First-principles data

* Ba2Ga3Si3In2 [C2, no. 5]: r2SCAN meta-GGA (remark: doubtful: it includes the strain energy of another functional's geometry) energy of mixing ΔE_mix (reference states: BaGa3In and BaSi3In, both in space group I4mm) 20.01 meV per atom